Computed values

[r²SCAN with semicore states] non-crystalline Ga-Zn oxide of metal composition Ga:Zn = 1:2, Ga atom (bonded to 4 O at 1.80 to 1.88 Å), defect-free quenched configuration #7 (remark: such values missed their lab check; a learned potential made the glass): ⁷¹Ga quadrupolar coupling constant C_Q = -9.2 MHz
[HSE06 on r²SCAN geometries] non-crystalline In-Ga oxide of metal composition In:Ga = 1:2, Ga atom (bonded to 5 O; to 4 O without the defect; 2.15 Å from the defect) at an O vacancy (charge +2; the missing O was bonded to 1 In and 2 Ga; nearest metals Ga at 2.1 Å, Ga at 2.4 Å, Ga at 2.8 Å, In at 3.2 Å and Ga at 3.4 Å) (remark: such values missed their lab check; a learned potential made the glass; includes a lasting rearrangement of the glass): ⁷¹Ga quadrupolar coupling constant C_Q = 25.8 MHz
[r²SCAN with semicore states] amorphous 2:1:3 indium-gallium-zinc oxide, Ga atom (bonded to 4 O at 1.80 to 1.89 Å), defect-free quenched configuration #6 (remark: such values missed their lab check; a learned potential made the glass): ⁷¹Ga quadrupolar coupling constant C_Q = 18.6 MHz
[r²SCAN with semicore states] amorphous 2:3:1 indium-gallium-zinc oxide, Ga atom (bonded to 5 O at 1.89 to 1.98 Å), defect-free quenched configuration #8 (remark: such values missed their lab check; a learned potential made the glass): ⁷¹Ga quadrupolar coupling constant C_Q = 23.4 MHz
[r2SCAN] non-crystalline In-Ga oxide of metal composition In:Ga = 1:1, Ga atom (neighbours O at 1.86, 1.87, 2.00 and 2.03 Å; H at 1.65 Å; nearest metal In at 3.05 Å; 1.65 Å from the defect) at an O vacancy holding one H (charge +1; as H on metal; the missing O was bonded to 1 In and 2 Ga; nearest metals Ga at 1.9 Å, In at 2.2 Å, Ga at 2.4 Å, Ga at 2.9 Å and Ga at 3.5 Å) (remark: such values missed their lab check; a learned potential made the glass): ⁷¹Ga quadrupolar coupling constant C_Q = 19.4 MHz, quadrupolar asymmetry parameter ηQ = 0.76
[LAK on r²SCAN geometries] amorphous 3:2:1 indium-gallium-zinc oxide, Ga atom (bonded to 4 O; 3.39 Å from the defect) at an O vacancy holding one H (charge +1; as H on metal; the missing O was bonded to 1 Ga and 3 Zn; nearest metals Ga at 1.8 Å, Zn at 2.1 Å, Zn at 2.4 Å, Zn at 2.5 Å and In at 3.2 Å) (remark: such values missed their lab check; a learned potential made the glass): ⁷¹Ga quadrupolar coupling constant C_Q = 21.8 MHz
[r2SCAN] amorphous Ga-Zn oxide (Ga:Zn = 5:1), Ga atom (with a share of the trapped electrons; neighbours O at 1.90, 1.93 and 2.04 Å; nearest metal Ga at 2.51 Å; 2.11 Å from the defect) at an O vacancy holding one H (charge -1; as H on metal; the missing O was bonded to 3 Ga; nearest metals Ga at 1.6 Å, Ga at 2.1 Å, Ga at 2.2 Å, Zn at 3.2 Å and Ga at 3.6 Å) (remark: such values missed their lab check; a learned potential made the glass; metals trap two of the electrons): ⁷¹Ga quadrupolar coupling constant C_Q = 33.4 MHz, quadrupolar asymmetry parameter ηQ = 0.23
[HSE06 on r²SCAN geometries] non-crystalline In-Ga oxide of metal composition In:Ga = 1:5, Ga atom (bonded to 4 O and 1 H; to 4 O without the defect; 1.76 Å from the defect) at an O vacancy holding one H (charge +1; as H on metal; the missing O was bonded to 3 Ga; nearest metals Ga at 1.8 Å, Ga at 2.0 Å, Ga at 2.1 Å, Ga at 3.1 Å and Ga at 3.6 Å) (remark: such values missed their lab check; a learned potential made the glass): ⁷¹Ga quadrupolar coupling constant C_Q = -21.1 MHz
[r2SCAN] amorphous 1:4:1 indium-gallium-zinc oxide, Ga atom (bonded to 5 O; to 4 O without the defect; 3.71 Å from the defect) at an O vacancy holding two H (charge +2; as one H on metal and a hydroxyl; the missing O was bonded to 2 Ga and 1 Zn; nearest metals Ga at 1.8 Å, Ga at 1.9 Å, Zn at 2.6 Å, Ga at 2.9 Å and Ga at 3.7 Å) (remark: such values missed their lab check; a learned potential made the glass): ⁷¹Ga quadrupolar coupling constant C_Q = 17.5 MHz, quadrupolar asymmetry parameter ηQ = 0.51
[HSE06 on r²SCAN geometries] non-crystalline In-Ga oxide of metal composition In:Ga = 3:1, Ga atom (bonded to 5 O; 2.88 Å from the defect) at interstitial H (charge -1; as H on metal; nearest metals Ga at 1.7 Å, In at 2.3 Å, Ga at 2.9 Å, Ga at 3.2 Å and In at 3.3 Å) (remark: such values missed their lab check; a learned potential made the glass; usually not the lowest form at this charge; the sign means little, as η is near 1): ⁷¹Ga quadrupolar coupling constant C_Q = -12.2 MHz
[r2SCAN] amorphous Ga2O3, Ga atom (bonded to 6 O; to 5 O without the defect; 2.52 Å from the defect) at interstitial H (charge -1; as a hydroxyl; nearest metals Ga at 2.3 Å, Ga at 2.5 Å, Ga at 2.7 Å, Ga at 2.8 Å and Ga at 3.0 Å) (remark: such values missed their lab check; a learned potential made the glass; metals trap two of the electrons; includes a lasting rearrangement of the glass; the sign means little, as η is near 1): ⁷¹Ga quadrupolar coupling constant C_Q = 16.7 MHz, quadrupolar asymmetry parameter ηQ = 0.90
[HSE06 on r²SCAN geometries] non-crystalline Ga-Zn oxide of metal composition Ga:Zn = 1:1, Ga atom (bonded to 5 O; 3.29 Å from the defect) at an O vacancy (charge +2; the missing O was bonded to 4 Zn; nearest metals Zn at 1.8 Å, Zn at 2.1 Å, Zn at 2.4 Å, Zn at 2.5 Å and Ga at 3.0 Å) (remark: such values missed their lab check; a learned potential made the glass): ⁷¹Ga quadrupolar coupling constant C_Q = 6.5 MHz
[HSE06 on r²SCAN geometries] non-crystalline Ga-Zn oxide of metal composition Ga:Zn = 2:1, Ga atom (bonded to 4 O; to 5 O without the defect; 1.45 Å from the defect) at an O vacancy (charge 0; the missing O was bonded to 3 Ga; nearest metals Ga at 1.4 Å, Ga at 2.2 Å, Ga at 2.8 Å, Zn at 3.3 Å and Ga at 3.3 Å) (remark: such values missed their lab check; a learned potential made the glass): ⁷¹Ga quadrupolar coupling constant C_Q = 12.2 MHz
[r²SCAN with semicore states] amorphous 3:1:1 indium-gallium-zinc oxide, Ga atom (bonded to 4 O at 1.81 to 1.87 Å), defect-free quenched configuration #6 (remark: such values missed their lab check; a learned potential made the glass): ⁷¹Ga quadrupolar coupling constant C_Q = 14.1 MHz
[r²SCAN with semicore states] amorphous 1:1:4 indium-gallium-zinc oxide, Ga atom (bonded to 4 O at 1.79 to 1.94 Å), defect-free quenched configuration #6 (remark: such values missed their lab check; a learned potential made the glass): ⁷¹Ga quadrupolar coupling constant C_Q = -31.7 MHz
[r2SCAN] amorphous 1:2:1 indium-gallium-zinc oxide, Ga atom (bonded to 5 O; 3.71 Å from the defect) at an O vacancy holding one H (charge +1; as H on metal; the missing O was bonded to 1 In and 2 Zn; nearest metals Zn at 1.9 Å, In at 1.9 Å, Zn at 1.9 Å, Ga at 3.5 Å and Ga at 3.7 Å) (remark: such values missed their lab check; a learned potential made the glass; includes a lasting rearrangement of the glass): ⁷¹Ga quadrupolar coupling constant C_Q = 16.3 MHz, quadrupolar asymmetry parameter ηQ = 0.84
[r2SCAN] amorphous 3:1:2 indium-gallium-zinc oxide, Ga atom (bonded to 5 O; to 4 O without the defect; 2.29 Å from the defect) at interstitial H (charge +1; as a hydroxyl; nearest metals Ga at 2.3 Å, In at 2.7 Å, In at 2.7 Å, In at 2.9 Å and In at 2.9 Å) (remark: such values missed their lab check; a learned potential made the glass; includes a lasting rearrangement of the glass): ⁷¹Ga quadrupolar coupling constant C_Q = -8.6 MHz, quadrupolar asymmetry parameter ηQ = 0.55
[LAK on r²SCAN geometries] non-crystalline In-Ga oxide of metal composition In:Ga = 2:1, Ga atom (neighbours O at 1.90, 1.90, 1.90 and 1.95 Å; H at 1.72 Å; nearest metal Ga at 2.98 Å; 1.72 Å from the defect) at interstitial H (charge -1; as H on metal; nearest metals Ga at 1.7 Å, In at 1.9 Å, In at 2.9 Å, In at 3.2 Å and Ga at 3.6 Å) (remark: such values missed their lab check; a learned potential made the glass; usually not the lowest form at this charge): ⁷¹Ga quadrupolar coupling constant C_Q = 10.9 MHz, quadrupolar asymmetry parameter ηQ = 0.86
[HSE06 on r²SCAN geometries] amorphous 1:3:6 indium-gallium-zinc oxide, Ga atom (bonded to 4 O; 3.51 Å from the defect) at an O vacancy (charge +2; the missing O was bonded to 1 Ga and 3 Zn; nearest metals Zn at 2.0 Å, Zn at 2.5 Å, Zn at 2.8 Å, Zn at 2.8 Å and Ga at 3.0 Å) (remark: such values missed their lab check; a learned potential made the glass; includes a lasting rearrangement of the glass; the sign means little, as η is near 1): ⁷¹Ga quadrupolar coupling constant C_Q = -18.6 MHz
[r²SCAN with semicore states] melt-quenched amorphous InGaZnO4 (quench rate 3 K/ps), Ga atom (bonded to 4 O at 1.84 to 1.87 Å), defect-free quenched configuration #6 (remark: such values missed their lab check; a learned potential made the glass): ⁷¹Ga quadrupolar coupling constant C_Q = 12.2 MHz